Simulation summary

Within MGGAC, Rh4CuAl3 (Pmmm) is found to have a density of states within about 0.4 eV of the Fermi level of 0.378 states/eV per atom.
Within DFT-PBEsol, a neutral Ba vacancy in BaRh2P2 (I4/mmm) (25-atom cell) is found to have a density of states within about 0.4 eV of the Fermi level of 0.571 states/eV per atom.
Within DFT-r2SCAN, Ca3Au4Sn (R-3m, No. 166) is found to have a density of states within about 0.4 eV of the Fermi level of 0.374 states/eV per atom.
A neutral nickel self-interstitial (Ni_i) in PdNiIn4 (Fmmm, No. 69) (24-atom host supercell) was studied in HISS, where its density of states within about 0.4 eV of the Fermi level equals 0.310 states/eV per atom.
Within DFT-HSE06, a cobalt-for-iron substitution (Co_Fe) in MnFe2Pt2Ni5 (C2/m, No. 12) (sublattice concentration 1/6) is found to have a density of states within about 0.4 eV of the Fermi level of 0.290 states/eV per atom, a spin polarisation near the Fermi level of -33.30 %, a net spin moment of the cell of 44.16 μB and a largest spin moment on one atom of 3.852 μB.
A gallium-for-aluminum substitution (Ga_Al) in Pt2PdAl (P4/mbm, No. 127) (sublattice concentration 1/8) was studied in r²SCAN+SOC, where its density of states within about 0.4 eV of the Fermi level equals 0.538 states/eV per atom.
A neutral copper antisite on the gallium site (Cu_Ga) in IrPdCuGa (F-43m, No. 216) (32-atom host supercell) was studied in DFT-PBEsol, where its density of states within about 0.4 eV of the Fermi level equals 0.563 states/eV per atom.
Al substituting for Ni in Hf2TiNi2 (C2/m) (1 in 14) was studied in GAM, where its density of states within about 0.4 eV of the Fermi level equals 1.139 states/eV per atom.
Pd3In2Sb (Cmcm) was studied in optB86b-vdW, where its density of states within about 0.4 eV of the Fermi level equals 0.442 states/eV per atom.
A neutral lanthanum antisite on the hafnium site (La_Hf) in LaHfRh2 (P4/mmm, No. 123) (32-atom host supercell) was studied in HISS, where its density of states within about 0.4 eV of the Fermi level equals 0.604 states/eV per atom.
Within DFT-PBEsol, TaFe4Zn (F-43m, No. 216) is found to have a density of states within about 0.4 eV of the Fermi level of 0.808 states/eV per atom, a spin polarisation near the Fermi level of -8.68 % and a largest spin moment on one atom of 1.571 μB.
Within r²SCAN-L, a neutral copper vacancy (V_Cu) (4-fold site) in CaCu2P2 (P4/nmm, No. 129) (30-atom host supercell) is found to have a density of states within about 0.4 eV of the Fermi level of 0.353 states/eV per atom.
Within rev-vdW-DF2, Sr2Pd3AsP2 (Immm, No. 71) is found to have a density of states within about 0.4 eV of the Fermi level of 0.399 states/eV per atom.
As substituting for Sn in L12 Ni3Sn (Pm-3m) (1 in 8) was studied in TM, where its density of states within about 0.4 eV of the Fermi level equals 0.720 states/eV per atom.
Within DFT-r2SCAN, a neutral aluminum antisite on the carbon site (Al_C) (site 1 of 2) in Zr3W3Al2C4 (P-3m1, No. 164) (48-atom host supercell) is found to have a density of states within about 0.4 eV of the Fermi level of 0.350 states/eV per atom.
Sb substituting for Sn in BaPtGaSn2 (I4mm) (25% Sb) was studied in rMS-RPBEl, where its density of states within about 0.4 eV of the Fermi level equals 0.336 states/eV per atom.